DFT results

We ran HSE06 on Mo5WSi2 (molybdenum tungsten silicide) (space group #115) and found that its electronic density of states near the Fermi level (within about 0.4 eV) is 0.361 states/eV per atom, its G_VRH is 150.5 GPa, its Young's modulus E in the Hill approximation is 383.6 GPa, its ω_max(Γ) of the simulation cell is 347.2 cm^-1, its Mo3Si–W3Si mixing energy (Pm-3n endmembers as reference) is -2.341 meV/atom and its νH is 0.274.
We ran PET-MAD-S 1.6 (machine-learned potential) on intermetallic BaMgCu (space group #129) (remark: doubtful: it relaxed to a cell whose proportions differ from the given one's by over 8%) and found that its volume per atom is 29.5 Å³ per atom.
We ran PBE0 on La8P8Se7S (space group #6) (remark: doubtful: it includes the strain energy of another functional's geometry) and found that its LaPS–LaPSe mixing energy (Pnma endmembers as reference) is 5.782 meV/atom.
When the (100) facet of intermetallic Pd4Au3Al (space group #139) (10.2 Å slab) is calculated with EAM (force field), the E_surf is 1.31 J/m^2.
When a sheet of Mg2Al2S3Te2 (space group P-3m1) (1 layer) is calculated with rVV10, the enthalpy of formation is -1.05 eV per atom.
When a sheet of PtSSe (space group Pm) (2 layers) is calculated with r²SCAN+SOC, the ionization potential is 5.54 eV.
We ran HSE06 on Ge2Si5 (space group #12) and found that its computed energy gap is 1.02 eV.
We ran rVV10 on the (110) facet of SrY4Se5 (strontium yttrium selenide) (space group #12) (7.7 Å slab) and found that its work function φ is 3.60 eV.
We ran HSE06 on a neutral Cl vacancy (1-fold site) in Cs2TlCl5 (space group I4mm) (32-atom cell) and found that its computed largest gap near EF is 1.912 eV, its computed highest occupied to lowest unoccupied eigenvalue gap is 1.116 eV, its net spin magnetic moment per cell is 1 Bohr magnetons and its largest atomic spin magnetic moment is 0.257 Bohr magnetons.
We ran PBEsol on a neutral O vacancy (site 2 of 8) in CaLa3Fe4O12 (space group Pm) (40-atom cell, from the pure elements) (remark: doubtful) and found that its defect formation enthalpy ΔHf is 3.41 eV.
We ran PBEsol on V_Ti (q = 0) (site 1 of 2) in HfTi2O6 (hafnium titanium oxide) (space group #8) (36-atom simulation cell) and found that its computed largest gap near EF is 2.177 eV and its computed highest occupied to lowest unoccupied eigenvalue gap is 0.000 eV.
When Te_Se (site 1 of 3) in TaSn2S3Se3 (space group #156) (site fraction 1/12) is calculated with rVV10, the electronic density of states near the Fermi level (within about 0.4 eV) is 0.328 states/eV per atom.